According to r²SCAN, the (11-20) facet of hexagonal Au2 Nb1 (No. 191) (slab thickness = 4.6 Å) has a density of states within about 0.2 eV of the Fermi level of 1.259 states/eV per atom.
At the r2SCAN+D3(BJ)-ATM level, the (010) facet of orthorhombic C2 Mo1 U1 (No. 62) (slab thickness = 7.9 Å) shows a density of states within about 0.2 eV of the Fermi level of 1.243 states/eV per atom.
At the GGA-PBEsol level, the (100) surface of CaLa2Pt2 (P4/mbm) (7.9 Å film) shows a density of states within about 0.2 eV of the Fermi level of 1.098 states/eV per atom.
According to mBEEF, the (11-20) surface of Sc2SbS (R3m) (7.4 Å film) has a density of states within about 0.2 eV of the Fermi level of 0.326 states/eV per atom.